Computed values

formula	space group	system	theory	remark	result
the reaction SiH3Cl* → SiH3* + Cl* on Si-terminated MnP-type RhSi(011) (axes b < a < c) precovered with 8.8 Cl per nm²	-	1.58 nm² cell	rev-vdW-DF2	-	transition-state Si–Cl bond length for the bond being broken 2.36 Å; absolute value of the transition-state imaginary frequency, frozen slab 217 cm⁻¹; Q_ads^TS (Bader, net) 0.02 e; ZPE correction to the forward barrier -0.04 eV
RuSi	Pm-3m	In_{Si} center, Δμi ≤ 0 and vacancy E_f ≥ 0 as the only bounds on the rich limits, no limits from other compounds	optB86b-vdW on r²SCAN geometries	not checked against measurements	In impurity formation energy in the Ru-rich limit, referenced to bulk In 1.38 eV; In impurity formation energy in the Si-rich limit, referenced to bulk In 1.98 eV
clean GaAs (110) facet	-	reaction PH3(g) → PH2* + H* (dissociative adsorption; PH2 goes to the Ga atom and H to the As atom) at two top atoms that face each other across a trough (bare Ga and bare As), cell cross-section 1.35 nm² parallel to the surface	ωB97M-V//r²SCAN+rVV10	not checked against measurements	adsorption energy of the reactant before it reacts (negative values mean binding) -0.78 eV; E(product) − E(separated reactants) -0.23 eV
interstitial H near the interface of SiO2 on relaxed Si0.25Ge0.75(001)	-	8.7 Å into Si0.25Ge0.75 from interface 1, bonded to 1 Ge + 1 Si at charge +1 and to 1 Si at charge -1	HISS	one site in one model; its depth differs with its charge; the same calculation in HSE06 missed its lab check	effective U for charge state 0 -0.39 eV
gas-phase ligand-exchange TS for RhCl3 + BBr3 → RhBrCl2 + BBr2Cl	-	spin multiplicity 1, reaction step 2/2	ωB97X-D3(BJ)	-	imaginary-mode wavenumber (magnitude) 17 cm⁻¹; r(Rh–Br) for the extra bond linking the two reactants 2.51 Å; Rh-Br Mayer bond order (extra bond between the reactants) 0.61; sum of Hirshfeld atomic charges Σq over the fragment from reactant 1 -0.09 e
hollow-site C adatom dangling bond backed by three Si near the SiO2/4H-SiC interface on the polar faces (model 3)	-	0.5 Å into the amorphous SiO2 from interface 1, the Si face, (0001), of 4H-SiC against SiO2, total charge 0, reaction: C• + H2 → C-H + H	HSE06	one path at one site in one model; the reactants have a lower arrangement; this method missed its lab check	activation energy of the forward reaction 0.08 eV
TiCl4 surface species on the silicon termination of C54-TiSi2(111) with CH3 preadsorbed at an areal density of 8.8 nm⁻²	-	1.36 nm² of surface per periodic cell	r²SCAN+rVV10//rev-vdW-DF2	the same calculation in rev-vdW-DF2 missed its lab check on clean surfaces; the surface itself rearranges; an adsorbed state may be short-lived; may include a further rebuilding of the surface; it binds differently on the clean surface	change in adsorption energy relative to the clean surface (positive = weaker binding) 0.19 eV
near-interface V_O, SiO2 on the polar faces of GaN	-	1.8 Å into the amorphous SiO2 from interface 2, the N face, (000-1), of GaN against SiO2, total charge +1, reaction: H in the O vacancy → the vacancy + H on a nearby anion	r²SCAN	one path at one site in one model; only H's modes are counted; not checked against measurements	change in forward barrier height due to zero-point energy, for hydrogen -0.087 eV; ΔZPE of the forward barrier for D -0.062 eV; zero-point shift of the backward barrier, protium -0.170 eV; zero-point contribution to the barrier of the back reaction with deuterium -0.120 eV; zero-point energy contribution to ΔE of reaction, with hydrogen 0.083 eV; ZPE correction to the reaction energy (D) 0.059 eV
exchange reaction W(CH3)3Br2(g) + Al(CH3)3(g) → W(CH3)4Br(g) + Al(CH3)2Br(g)	-	-	ωB97M-V//ωB97X-D3(BJ)	not checked against measurements; strong spin-orbit coupling is left out	doublet-path TS enthalpy at 298 K, elementary step 1 of 2, from separated reactants -13.3 kJ/mol
zinc blende GaSb	F-43m	Ni_{i} center, growth conditions chosen to minimise the dopant's formation energy, Ni chemical potential -0.53 eV referenced to the element	r²SCAN+rVV10 with HSE06 band edges	an unsure finite-size correction; a lower state may be missing; the defect may not keep this charge in a larger cell; not checked against measurements	formation energy at the VBM for charge state +2 2.18 eV
amorphous Ga-Zn-O with Ga:Zn = 1:1	-	Ga atom (bonded to 4 O; 2.57 Å from the defect) at an O vacancy (charge +2; the missing O was bonded to 2 Ga and 1 Zn; nearest metals Ga at 1.7 Å, Ga at 2.0 Å, Zn at 2.3 Å, Ga at 2.6 Å and Ga at 2.7 Å)	r²SCAN	not checked against measurements; a learned potential made the glass; without the cell's charged background, about 0.2 eV higher per unit of positive charge; with the core hole its sign may differ	initial-state ΔBE(Ga 1s) vs. the Ga mean in the defect-free film 0.16 eV; initial-state chemical shift of the Ga 1s XPS binding energy from the same atom's defect-free value 0.44 eV
gaseous VPhCl3	-	name: trichloro(phenyl)vanadium	G0W0@ωB97X-D3(BJ)//ωB97X-D3(BJ)	not checked against measurements	binding energy of occupied level 7, counted from the highest, with levels of like energy grouped 12.4 eV; binding energy of occupied level 8, counted from the highest, with levels of like energy grouped 12.6 eV; binding energy of occupied level 9, counted from the highest, with levels of like energy grouped 12.7 eV; binding energy of occupied level 10, counted from the highest, with levels of like energy grouped 12.9 eV; binding energy of occupied level 11, counted from the highest, with levels of like energy grouped 13.0 eV; binding energy of occupied level 12, counted from the highest, with levels of like energy grouped 13.2 eV
zinc blende ZnSe	-	In_{Zn} center, +1 charge state, excluding phonon scattering by free carriers	r²SCAN + T-matrix and Boltzmann transport	this method missed its lab check on dopants that give free carriers; the defect's scattering is probably a little low	kL (300 K, defect conc. 1e17 cm⁻³) 18.2 W/m-K; lattice thermal conductivity κL (300 K, 1e18 defects/cm³) 18.2 W/m-K; 300 K lattice thermal conductivity at a defect density of 1E19 cm-3 17.9 W/m-K; phononic thermal conductivity at room temperature with 1 × 10²⁰ defects per cubic centimeter 15.8 W/m-K; κL at room temperature with 1 × 10²¹ defects/cm³ 9.62 W/m-K
hydroxylated monoclinic HfO2(-111) surface with terminal and bridging OH densities of 2.3 and 2.3 nm⁻², respectively	-	reaction O-H* + Cu(acac)2 → O-Cu(acac)* + Hacac (first ligand exchange), cell cross-section 1.31 nm² parallel to the surface	ωB97M-V//r²SCAN+rVV10	r2SCAN+rVV10 missed its lab check on barriers; a higher saddle may lie on the way; a lower path may exist	Ea,overall incl. desorption (largest energy increase from any state to a later one) 2.10 eV
SiO2(101) (α-cristobalite, 4.9 single silanols/nm²)	-	band of the Ru-O stretch of OH bonded to Ru (mixed with the skeletal bend at C bonded to O and Ru; skeletal bend at Ru bonded to two C and three O; one mode per cell) at the reacting site after the step O-Ru(C5H5)(CO)2* + H2O → O-Ru(OH)(CO)2* + CpH (earlier: RuCpEt(CO)2 binds at O-H and loses Et as C2H6), cell covering 1.6 square nanometres	r²SCAN+rVV10	not checked against measurements; the product may have lower forms; less sure, as it couples to atoms that were held	infrared intensity per cell for polarization perpendicular to the surface 8.4 km/mol
fluorinated β-Ga2O3(010), with 11.6 F per nm²	-	reaction Ga* + F* + NH3(g) → Ga(NH2)* + HF(g) at a top Ga atom (originally bonded to 3 F and 2 O), 1.37 nm² cell	RPBE//r²SCAN+rVV10	not checked against measurements; the surface is metastable, as it has a lower form	reaction energy of the ligand's uptake -0.39 eV
Si-H bond of Si(SiH3)2(OH)-H, a model cluster for silicon, oxidized by aqueous H2O2 in the presence of F⁻	-	3 additional explicit waters, 1 M preassociated etchant, alternative (not the lowest) path, multistep oxidation	PBE0-D3(BJ)/SMD//B3LYP-D4	this method missed its lab check	ΔG‡(25 °C, largest rise from reactants or any earlier minimum) 85.7 kJ/mol
wurtzite AlN	P63mc	S_{N}–Ge_{Al} center, charge +1, spin 1/2, about Cs symmetry, nucleus: Al with 4 N at 1.89 to 1.90 Å, 3.33 Å from the atom with the most spin	HSE06	this charge is never the stable one; the isotropic part lacks core polarization	a_iso(²⁷Al) 33.4 MHz; ²⁷Al anisotropic hyperfine constant b (A∥ = a + 2b) 2.48 MHz
exchange reaction MoOF4(g) + Al(C2H5)3(g) → MoO(C2H5)F3(g) + Al(C2H5)2F(g)	-	-	r²SCAN-D4//ωB97X-D3(BJ)	not checked against measurements	enthalpy of the singlet transition state for step 2 of 2 relative to the separated reactants at 298 K -60.3 kJ/mol
reaction Rh(Me-amd)(CO)2* → Rh(Me-amd)(CO)* + CO* on Rh(111) precovered with 5.1 C2H5 per nm²	-	1.57 nm² cell, Me-amd: N,N'-dimethylacetamidinate	harmonic transition-state theory on r²SCAN+rVV10//rev-vdW-DF2	the same calculation in rev-vdW-DF2 missed its lab check on clean surfaces' barriers; a ligand is bound by another atom than usual; the slab's lower magnetic state isn't used; may be too fast, as any rise to the separated fragments isn't counted	decadic logarithm of the forward rate coefficient in s⁻¹ at 200 °C 11.8; decadic logarithm of the forward rate coefficient in s⁻¹ at 300 °C 12.1; decadic logarithm of the forward rate coefficient in s⁻¹ at 400 °C 12.3
gaseous InH(OtBu)	-	name: (tert-butoxo)hydridoindium	binary-encounter-Bethe (BEB) theory on G0W0 levels//ωB97X-D3(BJ)	not checked against measurements	total electron impact ionisation cross-section at 50 eV 17.6 Å²; total electron impact ionisation cross-section at 70 eV 18.6 Å²; total electron impact ionisation cross-section at 100 eV 18.2 Å²; total electron impact ionisation cross-section at 200 eV 14.7 Å²; total electron impact ionisation cross-section at 500 eV 8.83 Å²; total electron impact ionisation cross-section at 1000 eV 5.41 Å²
gas-phase oxidative addition MoHCp(CO)2 + Si2H6 → MoH(SiH3)2Cp(CO)2	-	-	transition-state theory with Eckart tunneling on PW6B95-D3(BJ)//ωB97X-D3(BJ)	the same calculation in ωB97M-V missed its lab check on rates; overstated, as the saddle lies below the reactants; may be far slower at low pressure	common logarithm of the high-pressure limiting rate coefficient in cm³ molecule⁻¹ s⁻¹ at 100 °C -9.8; common logarithm of the high-pressure limiting rate coefficient in cm³ molecule⁻¹ s⁻¹ at 200 °C -10.7; common logarithm of the high-pressure limiting rate coefficient in cm³ molecule⁻¹ s⁻¹ at 300 °C -11.4; common logarithm of the high-pressure limiting rate coefficient in cm³ molecule⁻¹ s⁻¹ at 400 °C -11.9
ordered Ga0.25Al0.75P	P-43m	Cu_{Ga} center, ordered compound, μi set to the pure elements	HSE06	not checked against measurements	E_form (EF at midgap) 2.31 eV; most stable charge state with the Fermi level at midgap -1 e; formation energy at the VBM for charge state +1 2.81 eV; formation energy at the VBM for charge state 0 2.83 eV; formation energy at the VBM for charge state -1 3.46 eV; formation energy at the VBM for charge state -2 4.67 eV
Mo	Im-3m	brittle cleavage along a (100) sheet of Se solutes occupying Mo lattice sites, Se areal density 2.52 nm⁻², i.e. 1 per 4 in-plane primitive cells, uncharged cell, interlayer spacing 1.58 Å at the cut	r²SCAN	not checked against measurements; r2SCAN probably overstates the clean faces' magnetism	change in rigid work of separation per Se atom relative to the pure crystal -3.38 eV; maximum traction under rigid separation 35.5 GPa; relative change in peak traction with respect to the pure crystal -17.1 %